* ordered Hg₀.₂Zn₀.₈S₀.₂Se₀.₈ [R3m], -0.5% biaxial strain in the (10-10) plane: MACE-MPA-0 (machine-learned potential) strain energy 0.367 meV/atom, average of the two in-plane principal stresses (tension taken as positive) -0.486 GPa
* Ta-Li compound Ta₂Li [P2₁/m], at 20 GPa: r2SCAN meta-GGA (remark: without LO-TO splitting) highest-frequency Γ mode without LO–TO splitting 553 cm⁻¹
* SnSi₅C₆ [P31m]: GGA-PBEsol bulk modulus 206 GPa
* AlB2-type manganese diboride, +2.25% shear strain between [0001] and [11-20]: r2SCAN meta-GGA net magnetization 0.00 μ_B/atom [measured: unstrained MnB2 (AlB2 type, P6/mmm): saturation moment per atom 0.0633 μB]
* tantalum selenide Ta₃Se₂ [I4/mmm]: rVV10 lowest optical phonon frequency at Γ (imaginary shown as negative) 53.79 cm⁻¹
* Y-Pd-Al compound YPd₂Al [P6₃/mmc], at 12 GPa: HSE06 hybrid DFT calculated bandgap 0.00 eV
* 15R-silicon carbide [R3m], at 15 GPa: HSE06 hybrid DFT calculated minimum direct band gap 4.304 eV [measured: SiC (cubic, F-43m) at ambient pressure: smallest direct gap 6.0 eV (300 K)]
* Ta-Ru-Rh-Ga compound TaRuRhGa [F4̄3m], on the lattice of ZrRuRhGa: DFT-LDA (remark: without LO-TO splitting) highest-frequency Γ mode without LO–TO splitting 174 cm⁻¹